[DFT-PBEsol] Fe3Pt2Ni (space group P4/mmm) (remark: not the ground state): volume = 12.8 Å³/atom
[PET-OMat-S (machine-learned potential)] NbVMoO8 (niobium vanadium molybdenum oxide) (space group #8), uniaxial ε_[001] = +2%, ε⊥ = 0: energy relative to the unstrained cell = 1.291 meV/atom, uniaxial stress, positive in tension = 1.364 GPa
[DFT-PBE] cubic BaTiO3 (space group Pm-3m): calculated band gap = 1.88 eV; vs experiment: band gap = 3.41 eV (thermal gap from high-temperature equilibrium conductivity (above 600 C), conductivity minimum vs PO2)
[DFT-PBEsol] Cd3Mg3SSe5 (space group P3m1): elastic constant C13 = 37.50 GPa, elastic constant C33 = 77.61 GPa, elastic constant C44 = 13.18 GPa, Poisson's ratio (Hill average) = 0.367, longitudinal speed of sound in a polycrystal = 4.041 km/s, transverse speed of sound in a polycrystal = 1.849 km/s
[DFT-PBEsol] NbMnB (niobium manganese boride) (space group #69): lattice constant a = 4.594 Å, lattice constant b = 7.416 Å, lattice constant c = 7.812 Å, density = 7.918 g/cm³, mean distance to the nearest neighbour = 2.288 Å
[PW91] GeBi2Te4, sheet, uniaxial Δa/a0 = +1%, with a the shortest lattice vector (remark: doubtful: the k-points may have missed a band edge, or a crossing of bands): ionization energy = 5.21 eV
[DFT (LDA)] CsKCdSe2 (space group P-4m2): hole mass (harmonic mean over directions) = 1.007 m_e, shear modulus (Hill average) = 9.21 GPa, Young's modulus (Hill average) = 25.08 GPa, elastic constant C11 = 41.46 GPa, elastic constant C12 = 21.51 GPa
[DFT-PBE] SmCr2GaC (samarium chromium gallium carbide) (space group #63): formation energy = -0.13 eV/atom
[MACE-MPA-0 (machine-learned potential)] Cd2ZnSe3 (cadmium zinc selenide) (space group #156): shear modulus (Hill average) = 15.18 GPa, Young's modulus (Hill average) = 40.81 GPa, elastic constant C11 = 67.43 GPa, elastic constant C12 = 32.33 GPa, elastic constant C13 = 28.42 GPa, elastic constant C33 = 79.35 GPa
[Stillinger-Weber (force field)] Hg3CdSe2Te2 (space group #6) (remark: without LO-TO splitting): highest zone-center phonon frequency = 230 cm-1
[DFT-r2SCAN] Al2Se3 (space group R3): mean electron effective mass = 0.21 m_e
[mBJ] ScAl3O6 (scandium aluminum oxide) (space group #8), under biaxial strain of +3.6% in the (100) plane (remark: doubtful): mean electron effective mass = 2.22 m_e
[DFT (LDA)] Cs2PbSnBr6 (cesium lead tin bromide) (space group #83), 4 GPa: volume = 32.3 Å³/atom
[DFT (LDA)] Ge3Si3N8 (space group #146) (remark: doubtful: it includes the strain energy of another functional's geometry): formation energy = -0.95 eV/atom
[TPSS] AlIn2GaN4 (aluminum indium gallium nitride) (space group #8), sheared by +1.5% between the [010] and [100] axes: hole mass (harmonic mean over directions) = 0.237 m_e
[DFT-PBEsol] NaLiCl2 (sodium lithium chloride) (space group #123): mean electron effective mass = 0.42 m_e